Task: estimate the r2SCAN+rVV10 result for a W atom (bonded to O and 4 F, and to O of the surface) of intact adsorbed WOF4 on hydroxylated (0001) surface of α-Al2O3 with a bridging OH density of 15.3 nm⁻² (coverage 0.73 × 10¹⁴ cm⁻²).
Answer: W–O bond length 1.68 Å, shortest W–F bond 1.86 Å, longest W–F bond length 1.89 Å, r(W_ads–O_surf) 2.29 Å and height h above the top non-H atom of the adsorbate-free slab 2.6 Å

Task: estimate the HSE06 on r2SCAN+rVV10 geometries result for a free-standing (112) film of 6 cation layers cut from anatase (I41/amd) TiO2 (with 4 H2O taken up on each face per 29 Å² cell) (remark: the same calculation in r2SCAN+rVV10 missed its lab check).
Answer: γ_surf (mean of both faces, relative to the crystal and free H2O at 0 K) -0.68 J/m² and adsorption energy per H2O relative to the bare film (negative if favorable) -0.708 eV

Q: What does r2SCAN+rVV10 give for orthorhombic (oIII, Pca2_1) Hf0.5Zr0.5O2 with 1.56% of its oxygen sites left vacant without charge compensation (biaxially strained (0%) (001) film, one Hf16Zr16O63 special quasi-random supercell, monodomain state, direction 1 the long axis and direction 3 the polar axis, with P measured from fluorite) (remark: not checked against measurements)?
A: The d33,f (clamped film, out-of-plane) is -4.54 pm/V.

Q: What does rev-vdW-DF2 on r2SCAN+rVV10 geometries give for one CO molecule in hydrogenated amorphous silicon, with 10% H (modelled as H12Si108) (remark: not checked against measurements; a learned potential made the glass; for the intact gas, which may also react with the glass; may be too low, as a cell with no path isn't counted; in some cells the gas is partly an ion, which semilocal DFT favours)?
A: The median permeation barrier over 2 cells (highest point on the lowest-barrier path through the glass, relative to the free gas) is 1.75 eV and the median diffusion activation energy E_D (2 cells, maximum along the most favourable pathway through the glass, measured from the most stable site) is 1.66 eV.

Q: What does transition-state theory on optB88-vdW//r2SCAN+rVV10 give for butylphosphonic acid adsorbed on TiN(111) surface with a full O monolayer at bulk-continuation N sites, one in three O present as O-H (simulation cell cross-section 0.93 nm²) (remark: not checked against measurements)?
A: The Arrhenius activation energy for molecular desorption (250 °C) is 1.60 eV, the log10[k_des,mol (s⁻¹)] at 150 °C is 0.7, the log10[k_des,mol (s⁻¹)] at 250 °C is 4.4, the log10[k_des,mol (s⁻¹)] at 350 °C is 6.8 and the log10[k_des,mol (s⁻¹)] at 450 °C is 8.6.

Q: What does PBEsol ΔSCF on r2SCAN+rVV10 geometries give for an O atom (in OH; bonded to H, and to Al and 2 Ru of the surface; one of 2 alike) of reacted H2O2 (split into 2 × OH (on Al and Ru)) on bare (110) face of RuAl (coverage 1.00 × 10¹⁴ cm⁻²) (remark: not checked against measurements; other products may be lower)?
A: The O 1s core-electron binding energy shift (ΔCEBE) relative to O bonded to H and O in the free H2O2 molecule, corrected by adding the adsorbate-free surface's work function is -3.80 eV.

Task: estimate the PBEsol result for B-doped wurtzite AlN with B on 4.17% of cation sites ((0001) film, +3% epitaxial strain, one Al46B2N48 SQS supercell) (remark: not checked against measurements).
Answer: low-frequency dielectric constant for E ⊥ c, clamped cell 9.17 and static dielectric constant along c at fixed strain 10.68

Task: estimate the transition-state theory on RPBE//r2SCAN+rVV10 result for the reaction CH3(g) + H* → CH4(g) (abstraction by a radical) at a surface N adatom on H-covered GaN(0001)-2×2 with N adatoms (1.05 nm² cell) (remark: r2SCAN+rVV10 missed its lab check on barriers; a higher saddle may lie on the way; an electron probably moves on adsorption; the barrier may be largely the molecule's release from another site; the surface has already gained unpaired spins).
Answer: log10 k (s⁻¹) for barrier crossing from the adsorbed state, 700 °C 9.9 and log10 k (s⁻¹) for barrier crossing from the adsorbed state, 900 °C 10.6

Q: What does B2GP-PLYP-D3(BJ)//ωB97X-D3(BJ) give for gaseous MoOCl (name: chlorooxomolybdenum) (remark: not checked against measurements; a ground state's spin is unsure)?
A: The adiabatic electron affinity is 1.45 eV and the VDE of the anion is 1.47 eV.

Q: What does r2SCAN give for an O atom (bonded to 3 Ga; 2.73 Å from the defect) at an O vacancy holding one H (charge +1; as H on metal; the missing O was bonded to 3 Ga; nearest metals Ga at 1.8 Å, Ga at 2.0 Å, Ga at 2.0 Å, Zn at 3.2 Å and Ga at 3.4 Å) in a-GaZnO (Ga:Zn = 5:1) (remark: not checked against measurements; a learned potential made the glass; includes a lasting rearrangement of the glass; without the cell's charged background, about 0.2 eV higher per unit of positive charge; with the core hole its sign may differ)?
A: The O 1s binding energy shift in the initial-state approximation, relative to the O mean in the pristine film is 0.43 eV and the initial-state contribution to the O 1s binding energy shift, referenced to the same atom with no defect present is 0.42 eV.

Task: estimate the r2SCAN result for a Ga atom (neighbours O at 1.90, 1.91, 1.91 and 2.01 Å; H at 1.73 Å; nearest metal Zn at 3.05 Å; 1.73 Å from the defect) at an O vacancy holding one H (charge +1; as H on metal; the missing O was bonded to 3 In and 1 Ga; nearest metals Ga at 1.9 Å, In at 2.2 Å, In at 2.4 Å, In at 2.6 Å and Ga at 3.6 Å) in a-InGaZnO4 (remark: such values missed their lab check; a learned potential made the glass).
Answer: quadrupole interaction constant C_Q of the ⁷¹Ga nucleus 19.9 MHz and EFG tensor asymmetry 0.20

Task: estimate the transition-state theory on rev-vdW-DF2//r2SCAN+rVV10 result for the reaction SiHCl3(g) → SiHCl2* + Cl* (dissociative adsorption; SiHCl2 goes to the Ge atom and Cl to the Si atom) at two bonded surface atoms (bare Si and bare Ge) on otherwise hydrogen-covered silicon (110) surface (periodic surface cell, 1.25 nm²) (remark: r2SCAN+rVV10 missed its lab check on barriers).
Answer: log10 k (s⁻¹) for barrier crossing from the adsorbed state, 800 °C 10.1 and log10 k (s⁻¹) for barrier crossing from the adsorbed state, 1000 °C 10.3